* SiCl2 (space group Cmcm): r2SCAN+rVV10 magnetic moment per atom 0.0 μ_B/atom
* Zr3Cd (space group P4/mmm, no. 123): r2SCAN magnetic moment per atom 0.0 μ_B/atom
* ThPO (space group P-3m1, no. 164): r2SCAN magnetic moment per atom 0.0 μ_B/atom
* PdSiSe (space group P2_13, no. 198): LDA magnetic moment per atom 0.0 μ_B/atom
* M-diniobium pentoxide: r2SCAN magnetic moment per atom 0.0 μ_B/atom
* Ca2Pd2Cd (space group Immm): r2SCAN+rVV10 magnetic moment per atom 0.0 μ_B/atom
* Y2H3O (space group P-4m2): r2SCAN magnetic moment per atom 0.1 μ_B/atom
* Ni2PdZn2 (space group I4/mmm, no. 139): r2SCAN magnetic moment per atom 0.0 μ_B/atom
* CuSi5P2 (space group P-4m2, no. 115): r2SCAN magnetic moment per atom 0.0 μ_B/atom
* BaAg2Te2 (space group P-3m1): r2SCAN+rVV10 magnetic moment per atom 0.0 μ_B/atom
* MgBe2Ta2N4 (space group R-3m): r2SCAN+rVV10 magnetic moment per atom 0.0 μ_B/atom
* SnRe2O9 (space group C2/c, no. 15): r2SCAN magnetic moment per atom 0.0 μ_B/atom